* Mg8SeTe7 (Fmm2), +0.75% biaxial strain in the (100) plane: DFT-HSE06 first-shell Se bond distance (max.) 2.618 Å, (100) out-of-plane strain -0.653 %
* Hf2VSe4Te2 (C2/m), at 3 GPa: r²SCAN+D3(BJ) first-shell Se bond distance (max.) 2.583 Å, volume change -7.362 %
* monoclinic ordered Hf₀.₂₅Ti₀.₇₅Se₂ (C2/m), +0.75% (001) biaxial strain: DFT-r2SCAN first-shell Se bond distance (max.) 2.691 Å, (001) out-of-plane strain -0.534 %
* Fe2TeSeS2 (Pm), at 8 GPa: DFT-r2SCAN first-shell Se bond distance (max.) 2.530 Å, volume change -5.695 %
* VReSe3Te (Pm), -3% biaxial strain in the (001) plane: r²SCAN+D3(BJ) first-shell Se bond distance (max.) 2.581 Å, (001) out-of-plane strain 3.523 %
* α-SnSe: r²SCAN+rVV10 first-shell Se bond distance (max.) 2.775 Å
* wurtz-stannite MgCu₂SiSe₄, uniaxial strain ∥ [010]: -0.5%: DFT-HSE06 first-shell Se bond distance (max.) 2.612 Å
* monoclinic Ge₃Se₄ (C2/m), -1.6% (010) biaxial strain: DFT-r2SCAN first-shell Se bond distance (max.) 2.839 Å, (010) out-of-plane strain 1.257 %
* monoclinic HfSn₄S₈Se₂ (C2/m), +1.5% (001) biaxial strain: r²SCAN+D3(BJ) first-shell Se bond distance (max.) 2.696 Å, (001) out-of-plane strain -1.480 %
* monoclinic Ga₄S₄SeTe (C2/m), at p = 12 GPa: DFT-PBEsol first-shell Se bond distance (max.) 2.901 Å, volume change -12.22 %
* monoclinic TiMo₃SSe₇ (Cm), at p = 1 GPa: r²SCAN+D3(BJ) first-shell Se bond distance (max.) 2.609 Å, volume change -2.144 %
* orthorhombic Y₄GeBiSe₂ (Imma), at p = 1 GPa: DFT-r2SCAN first-shell Se bond distance (max.) 3.058 Å, volume change -1.407 %
* monoclinic Zn₄S₂SeTe (Pm), -1.6% (001) biaxial strain: DFT-HSE06 first-shell Se bond distance (max.) 2.476 Å, (001) out-of-plane strain 1.315 %
* orthorhombic Ag₃PSe₄ (Pmn2₁), +3% (001) biaxial strain: DFT-r2SCAN first-shell Se bond distance (max.) 2.253 Å, (001) out-of-plane strain -2.568 %
* triclinic Sb₆SeS₅ (P1), at p = 2 GPa: r²SCAN+D3(BJ) first-shell Se bond distance (max.) 3.000 Å, volume change -6.616 %
* monoclinic Tl₂Cu₂ZrSe₄ (C2/m), -1% (001) biaxial strain: DFT-HSE06 first-shell Se bond distance (max.) 2.712 Å